DFT (PBEsol) gives Zn3SnO (Pm-3m) a DOS near EF (about ±0.2 eV) of 0.392 states/eV per atom.
hybrid DFT (HSE06) gives rhombohedral Zn₂CuBa (R3m) a DOS near EF (about ±0.2 eV) of 0.474 states/eV per atom and an average Fermi velocity of 6.546 10⁵ m/s.
DFT (PBEsol) predicts that trigonal Pd₂LaBaP₂ (P-3m1) (at 3 GPa) has a DOS near EF (about ±0.2 eV) of 0.263 states/eV per atom.
DFT (r2SCAN) predicts that tetragonal Zn₂PdHf (P4/mmm) has a DOS near EF (about ±0.2 eV) of 0.544 states/eV per atom, an average Fermi velocity of 5.823 10⁵ m/s, a Drude plasma energy ħω_p averaged over directions of 6.186 eV, a basal-plane Drude plasma energy ħω_p of 6.992 eV, a direction-averaged ρλ of 8.845 10⁻¹⁶ Ω m² and an in-plane ρ0 × λ (⊥ c) of 6.886 10⁻¹⁶ Ω m².
hybrid DFT (HSE06) predicts that orthorhombic GaLi₂ (Cmcm) (+2% uniaxial strain along [010]) has a DOS near EF (about ±0.2 eV) of 0.200 states/eV per atom, an E_strain of 0.830 meV atom⁻¹ and a uniaxial stress (tension positive) of 0.764 GPa.
optB88-vdW gives tetragonal PbAl₄ (I4/m) a DOS near EF (about ±0.2 eV) of 0.476 states/eV per atom.
DFT (PBEsol) gives hexagonal SnTi₄PN₂ (P-6m2) a DOS near EF (about ±0.2 eV) of 0.522 states/eV per atom.
vdW-DF2 gives tetragonal BSi₂Bi (I-42d) a DOS near EF (about ±0.2 eV) of 0.124 states/eV per atom.